clean anatase TiO₂(101) surface, ordered monolayer of the phosphonic acid C11H23O3P (R-PO(OH)2 → RPO3H* + H*, R = undec-10-enyl, H* on a surface anion), coverage 5.17 molecules nm⁻², 2 per surface cell by optB88-vdW on rev-vdW-DF2 geometries (remark: this kind of calculation missed its lab check; such changes were mostly too negative; protons moved, so the layer isn't quite the equation's product) → work function shift ΔΦ on coating (vacuum-level step, excluding band bending) -1.17 eV
clean Ni(111), ordered monolayer of the carboxylic acid C12H24O3 (R-COOH → RCOO* + ½ H2, R = 11-hydroxyundecyl), coverage 5.5 molecules nm⁻², 2 per surface cell by BEEF-vdW on rev-vdW-DF2 geometries (remark: this kind of calculation missed its lab check; such changes were mostly too negative) → WF shift vs. uncoated substrate -1.46 eV